{"compound": "Ca2Cu2Ga", "space_group": "C2/c, no. 15", "system": "(010) facet, 5.6 Å slab", "method": "HSE", "near-Fermi-level density of states (DOS, window half-width ≈ 0.2 eV) [states/eV per atom]": 0.535}
{"compound": "Sr4RhPt", "space_group": "C2/c", "system": "(001) surface, 8.3 Å film", "method": "r²SCAN", "near-Fermi-level density of states (DOS, window half-width ≈ 0.2 eV) [states/eV per atom]": 0.545}
{"compound": "CNbTi2", "system": "(100) film, film thickness ~10 Å, plane indexed on the ordered lattice, Al replacing the outermost Ti atoms", "method": "r²SCAN", "near-Fermi-level density of states (DOS, window half-width ≈ 0.2 eV) [states/eV per atom]": 0.654}
{"compound": "BiIn10Sn4", "space_group": "I4/m, no. 87", "system": "(100) facet, 11.2 Å slab", "method": "HSE", "remark": "doubtful", "near-Fermi-level density of states (DOS, window half-width ≈ 0.2 eV) [states/eV per atom]": 0.256}
{"compound": "rock salt CeN", "system": "(110) facet, 3.5 Å slab", "method": "optPBE-vdW", "near-Fermi-level density of states (DOS, window half-width ≈ 0.2 eV) [states/eV per atom]": 5.770}
{"compound": "BaIn2Mg2Sr2", "space_group": "R-3m, no. 166", "system": "(11-20) facet, 5.2 Å slab", "method": "GGA-PBEsol", "near-Fermi-level density of states (DOS, window half-width ≈ 0.2 eV) [states/eV per atom]": 0.967}
{"compound": "GdPdTl", "space_group": "P-62m, no. 189", "system": "(10-10) facet, 6.7 Å slab", "method": "HSE", "near-Fermi-level density of states (DOS, window half-width ≈ 0.2 eV) [states/eV per atom]": 0.621, "spin polarisation of the electronic states near the Fermi level [%]": 30.86, "maximum spin magnetic moment on a single atom [Bohr magnetons]": 7.320}
{"compound": "HfPd4In3", "space_group": "I4/mmm", "system": "(100) surface, 9.3 Å film", "method": "GGA-PBEsol", "near-Fermi-level density of states (DOS, window half-width ≈ 0.2 eV) [states/eV per atom]": 0.458}
{"compound": "Ni3Pt4Ta2", "system": "(001) film, thickness t ≈ 8 Å (ordered-cell indices)", "method": "v2-sregTM", "near-Fermi-level density of states (DOS, window half-width ≈ 0.2 eV) [states/eV per atom]": 0.964}
{"compound": "AgAuHfZr", "space_group": "P4mm, no. 99", "system": "(110) facet, 12.2 Å slab", "method": "r²SCAN", "near-Fermi-level density of states (DOS, window half-width ≈ 0.2 eV) [states/eV per atom]": 0.614}
{"compound": "CaCu9Cd2", "space_group": "P4/mbm", "system": "(100) surface, 4.1 Å film", "method": "LDA", "near-Fermi-level density of states (DOS, window half-width ≈ 0.2 eV) [states/eV per atom]": 0.435}
{"compound": "Nb4Ti", "space_group": "C2/m, no. 12", "system": "(100) facet, 20.2 Å slab", "method": "HSE", "near-Fermi-level density of states (DOS, window half-width ≈ 0.2 eV) [states/eV per atom]": 0.990}
{"compound": "Nb5Ta4", "space_group": "P-3m1, no. 164", "system": "(10-10) facet, 16.1 Å slab", "method": "HISS", "near-Fermi-level density of states (DOS, window half-width ≈ 0.2 eV) [states/eV per atom]": 1.059}
{"compound": "DyS", "system": "(110) film, thickness ~8 Å, Y replacing the outermost Dy atoms", "method": "GGA-PBEsol", "remark": "doubtful", "near-Fermi-level density of states (DOS, window half-width ≈ 0.2 eV) [states/eV per atom]": 1.990}
{"compound": "Pt", "space_group": "Fm-3m", "system": "(311) surface, 4.7 Å film", "method": "HSE12s", "near-Fermi-level density of states (DOS, window half-width ≈ 0.2 eV) [states/eV per atom]": 0.799}
{"compound": "CuGa2LaPt4", "space_group": "R-3m, no. 166", "method": "r2SCAN+SOC", "near-Fermi-level density of states (DOS, window half-width ≈ 0.2 eV) [states/eV per atom]": 0.395}
{"compound": "InLi2Mg", "space_group": "Fm-3m, no. 225", "system": "(110) facet, 11.7 Å slab", "method": "rMS-RPBEl", "remark": "doubtful", "near-Fermi-level density of states (DOS, window half-width ≈ 0.2 eV) [states/eV per atom]": 0.354}
{"compound": "Al3Nb2", "space_group": "C2/m, no. 12", "system": "(100) facet, 10.4 Å slab", "method": "MS1", "near-Fermi-level density of states (DOS, window half-width ≈ 0.2 eV) [states/eV per atom]": 0.481}
{"compound": "Au2CoLa5", "space_group": "Pbam, no. 55", "system": "(010) facet, 12.4 Å slab", "method": "GGA-PBEsol", "near-Fermi-level density of states (DOS, window half-width ≈ 0.2 eV) [states/eV per atom]": 0.997}
{"compound": "UOS", "space_group": "P4/nmm", "method": "PBEsol+SOC", "remark": "doubtful", "near-Fermi-level density of states (DOS, window half-width ≈ 0.2 eV) [states/eV per atom]": 1.847}
{"compound": "Ag3IrY4", "space_group": "P4/mmm, no. 123", "system": "(110) facet, 9.9 Å slab", "method": "HSE", "near-Fermi-level density of states (DOS, window half-width ≈ 0.2 eV) [states/eV per atom]": 0.608}
{"compound": "Ta", "space_group": "Im-3m, no. 229", "system": "(001) facet, 11.5 Å slab", "method": "HSEsol", "near-Fermi-level density of states (DOS, window half-width ≈ 0.2 eV) [states/eV per atom]": 0.731}
{"compound": "Sc3CoCu2", "space_group": "Cmmm", "system": "(010) surface, 13.4 Å film", "method": "GGA-PBEsol", "near-Fermi-level density of states (DOS, window half-width ≈ 0.2 eV) [states/eV per atom]": 0.717, "spin polarisation of the electronic states near the Fermi level [%]": 1.15}
{"compound": "NbRh", "space_group": "Pmma", "system": "(110) surface, 6.5 Å film", "method": "r²SCAN", "near-Fermi-level density of states (DOS, window half-width ≈ 0.2 eV) [states/eV per atom]": 0.954}
{"compound": "ordered LaIn0.5Ga0.5", "space_group": "Fm-3m, no. 225", "system": "(110) facet, 10.8 Å slab", "method": "v2-sregTM", "near-Fermi-level density of states (DOS, window half-width ≈ 0.2 eV) [states/eV per atom]": 0.793}
{"compound": "ordered Mg1.5Zn0.5In", "space_group": "P4/mmm, no. 123", "method": "GGA-PBEsol", "near-Fermi-level density of states (DOS, window half-width ≈ 0.2 eV) [states/eV per atom]": 0.398, "polycrystalline shear modulus in the Voigt-Reuss-Hill approximation [GPa]": 18.84, "polycrystalline Young's modulus (Hill) [GPa]": 49.99, "elastic stiffness constant C11 [GPa]": 79.23, "elastic stiffness constant C12 [GPa]": 29.98, "elastic stiffness constant C13 [GPa]": 35.16}
{"compound": "IrTiV2", "space_group": "F-43m, no. 216", "system": "(110) facet, 6.4 Å slab", "method": "GGA-PBEsol", "near-Fermi-level density of states (DOS, window half-width ≈ 0.2 eV) [states/eV per atom]": 1.333}
{"compound": "F6NaRe", "space_group": "Fm-3m, no. 225", "system": "(001) facet, 12.6 Å slab", "method": "GGA-PBEsol", "near-Fermi-level density of states (DOS, window half-width ≈ 0.2 eV) [states/eV per atom]": 0.943, "spin polarisation of the electronic states near the Fermi level [%]": 100, "maximum spin magnetic moment on a single atom [Bohr magnetons]": 1.124}
{"compound": "YPt2Al", "space_group": "P63/mmc", "system": "(11-20) surface, 10.8 Å film", "method": "GGA-PBEsol", "near-Fermi-level density of states (DOS, window half-width ≈ 0.2 eV) [states/eV per atom]": 0.481}
{"compound": "Mo2Ta3W", "system": "(100) film, film thickness ~9 Å, plane indexed on the ordered lattice, Nb replacing the outermost Mo atoms", "method": "HSE", "remark": "doubtful", "near-Fermi-level density of states (DOS, window half-width ≈ 0.2 eV) [states/eV per atom]": 0.693}
{"compound": "TaMnPt2", "space_group": "I4/mmm", "system": "(100) surface, 3.9 Å film", "method": "LDA", "remark": "doubtful", "near-Fermi-level density of states (DOS, window half-width ≈ 0.2 eV) [states/eV per atom]": 1.058}
{"compound": "Hf5Zn3", "space_group": "P4/mmm, no. 123", "system": "(110) facet, 9.0 Å slab", "method": "GGA-PBEsol", "near-Fermi-level density of states (DOS, window half-width ≈ 0.2 eV) [states/eV per atom]": 0.971}